First-principles data

Within r2SCAN+rVV10, an N atom (in C6H16NSi; bonded to 2 C and Si; accepting an H bond from O) of the adsorbed product of the step O-H* + SiMe3(NEt2) → O-SiMe2(NEt2)* + CH4 on α-cristobalite SiO₂(101) surface with 4.9 single silanol groups per nm² (adsorbed at an areal density of 0.61/nm²) (remark: the product may have lower forms) is found to have a min. N-C bond distance of 1.48 Å, a N-C bond length (max) of 1.49 Å, a nitrogen–silicon bond length of 1.77 Å, an acceptor···H separation in the H bond accepted from O–H of 1.62 Å and a Δz above the uppermost heavy atom of the adsorbate-free surface of 1.7 Å.
the aqueous conversion of [In(SO4)(OH)(H2O)4] (octahedral, singlet, ligand bound by 1 sulfuryl O) to [In(SO4)(OH)(H2O)5] (pentagonal bipyramidal, singlet, ligand bound by 1 sulfuryl O) (balanced by liquid water; ligand, in any protonation state: sulfate) was studied in LC-ωPBE-D3(BJ)/SMD//B3LYP-D4 with no outer waters (remark: not checked against measurements), where its standard Gibbs free energy change at 25 °C equals 33.5 kJ/mol.
A Zn_Si-Zn_Si pair in diamond cubic Si [Fd-3m] (charge -1, spin 1/2, about C2h symmetry, nucleus: Si with 4 Si at 2.36 Å, 3.84 Å from the atom with the most spin, mean of 4 alike) was studied in DD-PBE0 on HSE06 geometries (remark: probably depends on the cell's size), where its N↑ − N↓ in the atom's Voronoi cell equals 0.011 electrons.
Within HSE06 band edges on the r2SCAN+rVV10 line-up, a short-circuited thin-film capacitor of (001)-oriented P4mm PbTiO₃ contacted by the RuO₂ planes of two SrRuO₃(001) electrodes (PbO-terminated film of 21 cation planes, cubic perovskite SrRuO₃ electrodes coherently strained to the film, sharp interfaces, monodomain) (remark: this method missed its lab check; carriers spilled into the film in r2SCAN+rVV10, so barriers and fields reflect a pinned band edge, not the interface) is found to have an EC − EF at the interface that the polarisation points away from of 1.85 eV, an electron Schottky barrier height with polarization pointing toward the interface of 0.44 eV, a hole barrier height for polarization directed away from the interface of 1.05 eV and a Φp (P pointing toward the interface) of 2.46 eV.
Within HSE06 on r2SCAN+rVV10 geometries, monoclinic (P21/c) Hf0.5Zr0.5O2 with Y on 6.25% of the cation sites, Ti on 3.12% of the cation sites and compensating vacancies on 1.56% of the O sites (stress-free, one quasi-random Zr15Hf14Y2TiO63 cell) (remark: not checked against measurements) is found to have a highest occupied electronic level measured from that of the polar Pca2_1 structure, with energies lined up at the anions of 0.01 eV and a conduction band edge relative to that of the polar Pca21 phase, with levels aligned at the anions of -0.02 eV.
Within one-shot HSE06 on r2SCAN+rVV10 orbitals and geometries, an unsupported 6-cation-layer ZrO₂ (101) slab cleaved from the tetragonal P42/nmc phase (2 Al on Zr sites and 1 O vacancy per 45 Å² cell, dopants in the innermost layers, clean surfaces, indices of the 3.6 × 3.6 × 5.2 Å bulk cell) (remark: not checked against measurements; the doped film is only metastable; the k-mesh can miss a band edge) is found to have an ionisation potential referenced to the higher of the two faces' vacuum levels of 7.91 eV, an ionisation potential referenced to the lower of the two faces' vacuum levels of 7.83 eV, a χ (face with higher E_vac) of 2.67 eV, an electron affinity (E_vac − EC), lower-E_vac surface of 2.59 eV and a calculated energy band gap (counting any surface states) of 5.2 eV.
CH₃C(C)NCHC_ads on nickel (111) was studied in rev-vdW-DF2, where its shortest adsorbate-to-substrate C–Ni bond distance equals 1.85 Å, its longest C–C bond in the adsorbed species equals 1.50 Å and its max. C-N bond length (adsorbate) equals 1.35 Å.
An O atom (bonded to 1 Ga and 3 Zn at 1.81 to 2.04 Å) in amorphous oxide with a metal composition of In:Ga:Zn = 1:3:2 (defect-free, melt-quenched sample 4) was studied in r²SCAN (remark: such values missed their lab check; a learned potential made the glass; the sign means little, as η is near 1), where its C_Q (e²qQ/h) of ¹⁷O equals 2.70 MHz and its EFG asymmetry parameter η equals 0.92.
Ca_Ga in beta-Ga₂O₃ [C2/m] (most favourable atomic arrangement for each defect charge) was studied in HSEsol (remark: the supercell may bias an open shell's anisotropy; not checked against measurements), where its algebraically smallest eigenvalue of Pij, the elastic dipole tensor, in the 0 charge state (positive if the crystal expands) equals 8.7 eV, its middle principal value of the elastic dipole tensor Pij at q = 0 (positive = expands the crystal) equals 13.5 eV and its largest principal value of the elastic dipole tensor in charge state 0 (positive for lattice expansion) equals 16.6 eV.
A Ga atom (bonded to 1 O at 1.93 Å and 3 As at 2.43 to 2.61 Å; bonded to the added O; 2.1 Å into the In0.5Ga0.5As from the interface) at O on As's site with added H (charge +2; 3.0 Å into the In0.5Ga0.5As from the interface) in a stack of Al₂O₃/As-terminated In₀.₅Ga₀.₅As(001) was studied in HSE06 ΔSCF (remark: atoms' shifts narrowly missed their lab check; one small model of the interface; the alloy is an ordered stand-in), where its ΔEB(Ga 2p) with respect to the mean EB inside the In₀.₅Ga₀.₅As without the defect equals 1.08 eV.
the first transition state in the aqueous cleavage of the Ga-O bond of Ga(OH)2(H2O)-OZn(OH)(H2O)2 (a cluster model of an oxide of In, Ga, Zn or Sn, such as IGZO or ITO) by HF (3 further explicit waters, etchant at 1 mol/L, a path on which the metal first binds the new group; at this point: Ga-F forms) was studied in B3LYP-D4/C-PCM, where its gallium–oxygen separation along the bond to the leaving group equals 1.913 Å, its modulus of the imaginary frequency ωi equals 100 1/cm, its forming Ga–F bond distance equals 2.509 Å and its bond angle between the attacking and departing groups equals 79 deg.
Ir(EtCp)(chd) adsorbed on Ir(111) (chd: 1,3-cyclohexadiene) was studied in rev-vdW-DF2 (remark: this method missed its lab check), where its adsorbate binding energy (negative = attractive) equals -1.29 eV and its E_form (ref. Ir(s), CH₄(g), H₂(g)) equals 12.90 eV.
Within ωB97M-V/SMD//B3LYP-D4 with no outer waters, the neutral complex [Ru(C₆H₆NO₆)(H₂O)₂] in water (octahedral, doublet, ligand bound by 1 amine N and 3 carboxyl O; ligand, in any protonation state: nitrilotriacetate) is found to have a partial charge on Ru from IAO population analysis of 1.28 e, an intrinsic atomic orbital charge on the nitrilotriacetate ligand of -1.65 e, an average intrinsic atomic orbital (IAO) charge per coordinated water molecule of 0.18 e, a most positive IAO partial charge among the hydrogen atoms of 0.444 e and a net spin population (α − β) on Ru of 0.90.
An In atom (neighbours O at 2.11, 2.20, 2.20, 2.23, 2.24 and 2.33 Å; nearest metal Ga at 3.26 Å; 4.68 Å from the defect) at an O vacancy (charge +1; the missing O was bonded to 1 In, 2 Ga and 1 Zn; nearest metals In at 2.1 Å, Ga at 2.4 Å, Zn at 2.6 Å, Ga at 2.8 Å and Zn at 3.2 Å) in amorphous oxide with a metal composition of In:Ga:Zn = 1:4:1 was studied in HSE06 on r2SCAN geometries (remark: a learned potential made the glass; this form is never the stable one in HSE06), where its s-like net spin within the atom's PAW radius equals 0.003 electrons, its p-projected spin density integrated over the atomic PAW sphere equals 0.000 electrons and its l = 2 spin population in the atom's PAW augmentation sphere equals 0.000 electrons.
Within PBEsol on HSE06 geometries, V_Zn in monoclinic InGaZnO₄ [P2/m] (Ga and Zn ordered in rows, charge -1, spin 1/2, about Cs symmetry, nucleus: Ga with 5 O at 1.85 to 2.18 Å, 4.46 Å from the atom with the most spin, mean of 2 alike) (remark: this charge is never the stable one; the isotropic part lacks core polarization) is found to have an A_iso(⁶⁹Ga) of -7.30 MHz and a dipolar hyperfine coupling T(⁶⁹Ga) (A∥ = A_iso + 2T) of 0.30 MHz.
Within r²SCAN, a threefold-coordinated Si atom with one dangling bond and three N neighbours, near the interface between Si₃N₄ and the polar faces of GaN (5.1 Å into the amorphous Si3N4 from interface 2, the N face, (000-1), of GaN against Si3N4, total charge 0, reaction: Si-H + H′2 → Si-H′ + HH′) (remark: one path at one site in one model; not checked against measurements) is found to have a ΔEIS relative to a lone neutral passivated DB and H₂ gas of 0.46 eV and an energy of the reaction end point, taking the isolated charge-neutral passivated site plus H₂(g) as zero of 0.46 eV.
Within r2SCAN+rVV10//rev-vdW-DF2, HN(CH₃)₂ formation on Al/Ni-terminated NiAl(110) via Al(N(CH₃)₂) + H → Al + HN(CH₃)₂ (all species adsorbed) (remark: this method puts whole depositions too far uphill) is found to have a ΔE_rxn (species adsorbed separately) of 0.88 eV.
delta-Ni₅Ga₃ (r2SCAN-relaxed structure, c < a < b) was studied in r2SCAN + Boltzmann transport with a constant mean free path (remark: this method missed its lab check; a component's sign depends on the scattering that is assumed), where its low-field ordinary Hall constant at 295 K for a field applied along the a direction (positive if hole-like) equals -2.39 ×10⁻¹⁰ m³/C, its ordinary Hall coefficient R0 at 295 K in a weak field parallel to b (negative for electron-like carriers) equals -3.37 ×10⁻¹⁰ m³/C, its ordinary weak-field Hall coefficient at 295 K with the field along the c axis (negative for electron-like carriers) equals -0.672 ×10⁻¹⁰ m³/C and its direction-averaged ordinary low-field Hall coefficient RH at 295 K (negative for electrons) equals -2.14 ×10⁻¹⁰ m³/C.
Within HSE06 (partly with r2SCAN force constants) + T-matrix and Boltzmann transport, Zn on Si's site in zinc-blende GeSi [F-43m] (ordered model, charge -2, no free-carrier scattering, 1e20 defects/cm³) (remark: the same calculation in r2SCAN missed its lab check on dopants that give free carriers; the real, disordered material conducts heat much less well) is found to have a lattice thermal conductivity κL at 200 K of 85.6 W/m·K, a lattice thermal conductivity κL at 400 K of 47.7 W/m·K and a lattice thermal conductivity κL at 600 K of 35.0 W/m·K.
Within B3LYP-D4/C-PCM, the intermediate in the aqueous cleavage of the Si-Br bond of Si(SiH3)3-Br (a cluster model of silicon after a halogen's etch) by H3PO4 (3 further explicit waters, etchant at 1 mol/L, associative path; at this point: adduct) is found to have a silicon–bromine separation along the bond to the leaving group of 2.955 Å, a d(Si–O) of the new bond of 1.788 Å and an angle θ between the newly formed bond and the bond to the leaving group (LG) of 179 deg.
Within r²SCAN, a Hᵢ-Hᵢ pair in diamond (C) (charge 0, C3v symmetry, local vibrational mode: the 3rd highest of 3, a bend or wag of H across its bond to C, 2-fold degenerate) is found to have an ω_harm of 1865 1/cm and a harmonic vibrational wavenumber (fewer displacements, as in the comparison of functionals) of 1868 1/cm.
Within r2SCAN on HSE06 geometries, Si on Al's site in alpha-Al2O3 [R-3c] (charge 0, spin 1/2, about C3 symmetry, nucleus: Si with 3 O at 1.73 Å, part of the defect and with the most spin) (remark: this charge is never the stable one; the isotropic part lacks core polarization) is found to have a ²⁹Si a_iso of -2577 MHz and an anisotropic HF interaction constant b for ²⁹Si (defined by A∥ = a + 2b) of -45.5 MHz.
Within harmonic transition-state theory on r2SCAN+rVV10//rev-vdW-DF2, the fragmentation of adsorbed SiBrN(CH₃)₂ into N(CH₃)₂ and SiBr adspecies on Si-terminated t-WSi₂(112) (remark: the same calculation in rev-vdW-DF2 missed its lab check on barriers) is found to have a log10 kf(200 °C) in s⁻¹ of 12.1, a log10 kf(300 °C) in s⁻¹ of 12.3, a log10 kf(400 °C) in s⁻¹ of 12.4 and a base-10 logarithm of the per-site reverse rate constant in s⁻¹ at 300 °C and unit coverages of 10.5.
the dissociation of adsorbed CH₂C(CH)O into adsorbed CHC(CH)O and H on Ru(10-15) was studied in harmonic transition-state theory on RPBE//rev-vdW-DF2, where its log10 kf(200 °C) in s⁻¹ equals 4.3, its log10 kf(300 °C) in s⁻¹ equals 5.8, its log10 kf(400 °C) in s⁻¹ equals 6.9 and its base-10 logarithm of the per-site reverse rate constant in s⁻¹ at 300 °C and unit coverages equals 6.8.
Within r²SCAN, an O atom (bonded to 1 In and 2 Ga at 1.82 to 2.16 Å) in amorphous In-Ga oxide (In:Ga = 1:1) (defect-free, quenched sample 3) (remark: such values missed their lab check; a learned potential made the glass) is found to have a C_Q (e²qQ/h) of ¹⁷O of 5.14 MHz and an EFG asymmetry parameter η of 0.54.
Within a mean-field microkinetic model on rev-vdW-DF2 (worse than guessing on published processes), thermal ALD growth of Rh on the Rh(211) surface by alternating (η5-C5H5)Rh(η4-C4H6) and N₂H₄ pulses (doses: 10 Pa for 2 s then 100 Pa for 10 s, with 5 s purges) (remark: this model missed its lab check; every site acts as a step edge in the model; the precursor already loosens a ligand as it lands; the model has no sink for the precursor's carbon, so any that stays limits growth; self-limited growth) is found to have a net growth per cycle (GPC) of Rh at 400 °C of 1.9 atoms/nm².
Within binary-encounter-Bethe (BEB) theory on Hartree-Fock orbitals with an ωB97M-V threshold, gaseous AsF5 (name: arsenic pentafluoride) (remark: not checked against measurements; its ionization threshold is unsure) is found to have a σ_max (total electron-impact ionization) of 7.05 Å² and an electron energy at which the ionization cross section peaks of 126 eV.
Within HSE, S_Ge in α-Ge (total magnetization (μB): 1 for q = +1, 0 for q = 0) (remark: it has rearranged away from the named sites; from an extrapolated curve; such values missed their lab check) is found to have a relaxation energy in charge state +1, from the equilibrium geometry of charge state 0 of 0.64 eV.
the reaction of adsorbed Si₂H₆ with adsorbed F to give adsorbed SiH₃SiH₂ and adsorbed HF on Mo(110) pre-covered with 10.7 F atoms per nm² (1.12 nm² surface supercell) was studied in rev-vdW-DF2 (remark: not checked against measurements; the layer rearranges into a higher form than its reference, and a lower one may exist; an adsorbed state may be short-lived; it may split as it lands; the layer has a lower arrangement that the search missed), where its ΔE_rxn (species adsorbed separately) equals -0.85 eV.
Within optB88-vdW//rev-vdW-DF2, the reaction Mo(HBr)(NH2)* → Mo(NH2)* + HBr* on Mo/N-terminated β-Mo2N(001) (remark: the same calculation in rev-vdW-DF2 missed its lab check) is found to have an energy barrier for the surface reaction from the adsorbed initial state of 0.49 eV.
Within DD-RSH-CAM, Cr on Hf's site in HfO2 [P42/nmc] (remark: this charge state isn't settled) is found to have a d_min(Cr–O), q = +2 of 1.62 Å, a Cr dopant offset from the lattice site at q = +2 of 0.00 Å, a d_min(Cr–O), q = +1 of 1.70 Å, a Cr dopant offset from the lattice site at q = +1 of 0.00 Å, a d_min(Cr–O), q = 0 of 1.80 Å and a Cr dopant offset from the lattice site at q = 0 of 0.02 Å.
Within r²SCAN, a-SiO₂ with one OH per six Si and one extra Cu atom (q = +1, average of the lowest-energy sites of the cells) (remark: this method missed its lab check; the glass is a bond-switching model) is found to have a nearest-neighbor distance of Cu of 1.91 Å.